DFT results

* freestanding (101)-oriented tetragonal Hf0.5Zr0.5O2 (P42/nmc) thin film with a thickness of 3 cation layers, indices based on a 3.6 × 3.6 × 5.2 Å unit cell, layered Hf/Zr ordering, 4 adsorbed H2O per face, 45 Å² surface cell: one-shot HSE06 on r2SCAN+rVV10 orbitals and geometries (remark: this method missed its lab check; it may have no barrier to the lower form; sensitive to the arrangement of H; only metastable; the k-mesh can miss a band edge) IP (bulk VBM, higher-vacuum-level side) 6.57 eV, bulk-referenced IP of the surface with the lower vacuum energy 6.54 eV
* MnP-type NiSi, Mn incorporated on the Ni sublattice: GGA-PBEsol (remark: not checked against measurements) lowest principal value of the force dipole tensor (positive when it dilates the crystal) -1.4 eV, intermediate eigenvalue of the elastic dipole tensor (positive for lattice expansion) 0.1 eV, highest principal component of the elastic dipole tensor, P_max (positive for expansion of the host) 3.2 eV
* β-Ga2O3 (C2/m) with W on 2.5% of the Ga sites (9.5×10²⁰ cm⁻³), periodic array of neutral dopants, site beside 6 O, at the undoped r2SCAN lattice, no spin-orbit coupling: TASK on r2SCAN geometries (remark: not checked against measurements) ΔE_V on doping (host-core aligned) -0.020 eV, band-unfolding weight of the VBM state 99 %, W contribution to the valence band maximum 0.1 %, exchange splitting of the valence band maximum (minority minus majority spin) 0.010 eV, ΔE_CBM (doped minus undoped, host cores aligned) 0.071 eV, band-unfolding weight of the CBM state 94 %
* N-covered NiAl(110) at a coverage of 17.3 N atoms/nm², starting from the clean surface, 0.92 nm^2 surface supercell: r2SCAN+rVV10 (remark: a rebuilt layer, which a real surface needn't reach) average Bader charge before modification on lifted surface Al bonded to 2 added N 1.51 e, ⟨q_Bader⟩ after modification, lifted surface Al bonded to 2 added N 2.26 e, Al–Ni bond length before modification, averaged over the intact back bonds of raised surface Al bonded to 2 added N 2.481 Å, mean bond length after surface treatment for the retained back bonds to nickel of a lifted surface aluminum atom binding 2 added N 2.646 Å
* thermal ALD of WSi2 on Si-terminated tetragonal WSi2(112) from WO2Cl2, then Si3H8, doses: 10 Pa for 2 s then 100 Pa for 10 s, with 5 s purges: a mean-field microkinetic model on r2SCAN+rVV10//rev-vdW-DF2 (worse than guessing on published processes) (remark: this model missed its lab check; some by-products' volatility is assumed; saturation is unsure, as dense layers rebuild the surface; no growth of WSi2, with solid SiO2 favoured; that may be false, as this functional puts deposition too far uphill; not yet steady) net Si GPC at 200 °C 0.00 atoms/nm², net W GPC at 200 °C 0.00 atoms/nm²
* clean Ru(0001) surface, RuO4 adsorbed on a full inhibitor layer of isopropanol (bound by iPrOH → C3H7O* + ½ H2; 3.8 per nm²), less one molecule per cell,, simulation cell cross-section 1.57 nm²: optB88-vdW//r2SCAN+rVV10 (remark: not checked against measurements) adsorption energy for molecular (undissociated) adsorption, negative if favourable -4.25 eV
* H-capped Si(111) (one H per first-layer Si) functionalized with 7.8 Br per nm² by displacement of H, recoil ejection of Br from the surface, topmost Br, bonded to 1 surface Si atom, initial velocity along the outward normal, 1.15 nm² supercell, T = 0 K: r²SCAN (remark: this method missed its lab check on differences between elements' cohesive energies) energy cost of removing a neutral bromine atom with all atomic positions fixed 3.43 eV
* gaseous CFClI2, name: chlorofluorodiiodomethane: ωB97X-D3(BJ) smallest ∠(F–C–I) 108 degrees, widest F–C–I angle 109 degrees, I-C-I bond angle 110 degrees
* the gas-phase dissociative electron attachment e⁻ + AsCl2(OtBu) → AsCl2⁻ + OtBu: ωB97M-V//ωB97X-D3(BJ) (remark: not checked against measurements; a ground state's spin is unsure) thermochemical threshold at 0 K 1.35 eV
* second intermediate in the aqueous cleavage of the Al-O bond of Al(OH)2(H2O)-OSi(OH)3 (a cluster model of a silicate of Al) by oxalic acid, 3 further explicit waters, etchant at 1 mol/L, a path on which the metal first binds the new group; at this point: with the bond whole and a new group other than water on the metal: ωB97M-V/SMD//B3LYP-D4 Al-O Wiberg bond order (bond to the leaving group) 0.51, IAO charge on the central Al atom 1.45 e, IAO atomic charge on the departing O atom -1.07 e
* CH2OH adsorbed on Rh(211): RPBE//rev-vdW-DF2 (remark: the same calculation in rev-vdW-DF2 missed its lab check) formation energy w.r.t. CH4(g) + H2O(g) + H2(g) 1.35 eV
* cristobalite-like GeSe2 (I-42d), C incorporated on the Se sublattice: HSE (remark: a further charge may be stable) maximum stable charge state 0.00 e, lowest stable charge state -2 e